First-principles data

monoclinic Cl2 Hf1 S2 (#12), 2D sheet, 1 layer thick
functional: HSE06+D3
VBM depth below vacuum: 6.78 eV

orthorhombic Ca1 H4 Pt1(110) slab (#71), 12.0-Å-thick slab
functional: r2SCAN meta-GGA
VBM depth below vacuum: 5.75 eV

PbRu2O6 (P-31m), (11-20) surface, 10.5 Å film
functional: HISS
VBM depth below vacuum: 6.13 eV

rhombohedral Ba1 F6 Si1(11-20) slab (#166), 3.6-Å-thick slab
functional: HSE06 hybrid DFT
VBM depth below vacuum: 9.99 eV

rhombohedral H1 La1 O1(11-20) slab (#166), 4.0-Å-thick slab
functional: HISS
VBM depth below vacuum: 5.64 eV

hexagonal Ni1 O2 (#186), 2D sheet, thickness of 4 layers
functional: r²SCAN+rVV10
VBM depth below vacuum: 8.49 eV

tetragonal Cl5 Ni1 Rb2(100) slab (#107), 17.6-Å-thick slab
functional: HISS
VBM depth below vacuum: 8.09 eV

HfZrSSe3, sheet
functional: vdW-DF-C09
remark: doubtful
VBM depth below vacuum: 6.01 eV

orthorhombic I3 Pu1 (#63), 2D sheet, 1 layer thick
functional: LDA+U+SOC
VBM depth below vacuum: 5.82 eV

Mo3 Re1 S10 Ta1, 2D sheet
functional: r2SCAN meta-GGA
VBM depth below vacuum: 5.42 eV

tetragonal As5 B1 Ga2 In2(100) slab (#119), 7.9-Å-thick slab
functional: TASK
VBM depth below vacuum: 4.66 eV

monoclinic O3 Sn1 Ta1(100) slab (#5), 10.3-Å-thick slab
functional: HSE06 hybrid DFT
VBM depth below vacuum: 5.97 eV